| Crystal | Symmetry | Case | Theory | Remark | ²⁹Si Fermi contact term [MHz] | b(²⁹Si) (A∥ = a + 2b) [MHz] |
|---|---|---|---|---|---|---|
| Si-I | - | Au-Bi pair (Au_Si–Bi_Si), charge -1, spin 1/2, about C1 symmetry, nucleus: Si with 3 Si at 2.32 to 2.36 Å and 1 Au at 2.37 Å, 3.91 Å from the atom with the most spin | r2SCAN on HSE06 geometries | the isotropic part lacks core polarization | -80.7 | -19.9 |
| 4H-SiC | - | Cd atom occupying a Si lattice site (Cd_Si), 4H polytype, charge +1, spin 3/2, on the hexagonal site of Si, about C3v symmetry, nucleus: Si with 4 C at 1.86 to 1.89 Å, 1.86 Å from the atom with the most spin, mean of 6 alike | r2SCAN on HSE06 geometries | the isotropic part lacks core polarization | 7.46 | -0.39 |
| α-quartz SiO2 | P3221 | C-Cu pair (C_O–Cu_i), charge +2, spin 1/2, about C1 symmetry, nucleus: Si with 3 O at 1.59 to 1.60 Å and 1 C at 1.85 Å, 1.85 Å from the atom with the most spin | PBEsol on HSE06 geometries | may be spin-contaminated; the isotropic part lacks core polarization | 18.9 | -2.22 |